formula  symmetry  system  method  remark  result
GaN(10-10), with one NH2 on each top Ga and one H on each top N  -  reaction N-GaMe2* + NH3 + NH3 → N-GaMe(NH2)* + CH4 + NH3 (co-reactant's ligand exchange; following N-H* + GaMe3 → N-GaMe2* + CH4; the grafted Ga is bonded to one N and one NH2 of the surface), 0.99 nm² cell  r²SCAN+rVV10  -  post-reaction HOMO level of the slab relative to E_vac (any gaseous by-product removed) -5.04 eV; slab LUMO energy relative to vacuum after the reaction step (any gaseous product removed) -2.54 eV; post-step minus pre-step surface dipole moment per cell (outward positive, any released gas excluded) 0.07 e Å
3C-SiC  F-43m  Cr on C's site, charge +2, 2 unpaired electrons, Cr relaxed off the site, like an interstitial beside a vacancy, no free-carrier scattering  HSE06 (partly with r²SCAN force constants) + T-matrix and Boltzmann transport  the same calculation in r2SCAN missed its lab check on dopants that give free carriers; the defect's scattering is probably a little low; leaves out scattering by the defect's spin or reorientation; may not be converged in the phonon mesh; from a small supercell, whose images affect the defect strongly; the force constants are rough  phonon thermal conductivity at 300 K and a defect density of 1 × 10¹⁷ cm⁻³ 537 W/m-K; lattice thermal conductivity κL (300 K, 1e18 defects/cm³) 507 W/m-K; phonon thermal conductivity at 300 K and a defect density of 1 × 10¹⁹ cm⁻³ 362 W/m-K; κL at 300 K with 1 × 10²⁰ defects/cm³ 159 W/m-K
hexagonal lanthanum oxide  -  substitutional Bi impurity at the La site, net spin moment: 1 μB for charge -1, 0 μB for charge -2  DD-r²SCAN  one charge is never the lowest (negative U); the same atoms are lower as another defect; the host also self-traps holes; such values missed their lab check  luminescence band width at 0 K for capture of a hole by the defect with charge -2 0.44 eV
pre-reaction adduct of MoO2I2 and HN(CH3)2 on the gas-phase protolysis path yielding MoO2(N(CH3)2)I + HI  -  spin-zero state  ωB97X-D3(BJ)  -  entropy relative to the separated reactants at 298 K and 1 bar -176.5 J/(mol K); Hirshfeld charge of the first reactant fragment -0.26 e
self-standing TiO2(010) film of 6 cationic layers derived from the bulk brookite structure  -  H2O adsorbed on both surfaces at 5 per 47 Å² each, indexed to lattice parameters 9.2, 5.4 and 5.1 Å  r²SCAN+rVV10  not checked against measurements  mean interplanar spacing of cation planes 1 and 2 over both film surfaces, indexed from each surface inwards 2.729 Å; mean interplanar spacing of cation planes 2 and 3 over both film surfaces, indexed from each surface inwards 2.726 Å; mean interplanar spacing of cation planes 3 and 4 over both film surfaces, indexed from each surface inwards 2.721 Å
glassy Ga2O3  -  O atom (bonded to 3 Ga; 2.76 Å from the defect) at an O vacancy holding two H (charge 0; as two H on metals; the missing O was bonded to 3 Ga; nearest metals Ga at 1.9 Å, Ga at 2.2 Å, Ga at 2.6 Å, Ga at 2.7 Å and Ga at 2.9 Å)  r2SCAN meta-GGA  such values missed their lab check; a learned potential made the glass  C_Q (e²qQ/h) of ¹⁷O 5.36 MHz; quadrupole asymmetry parameter η 0.52
adsorbate-free TiN(100)  -  ordered monolayer of the thiol C7H8S (R-SH → RS* + ½ H2, R = benzyl), packing density 3.2 molecules/nm², 2 per supercell  optB88-vdW on rev-vdW-DF2 geometries  not checked against measurements; noisy by about 0.05 eV  substrate workfunction (WF) before SAM deposition 3.19 eV
monoclinic hafnium oxide  P2_1/c  complex of an O-site vacancy and a substitutional Sr impurity at the Hf site, O site with 3 Hf ligands, mean bond length 2.08 Å, net spin moment 0 μB when the charge is 0 and 1 μB when it is -1  DD-r²SCAN  the host also self-traps holes; such values missed their lab check  vertical transition energy for radiative hole capture, initial charge state -1 3.42 eV; vertical optical ionization energy, hole to the valence band, initial charge state 0 6.20 eV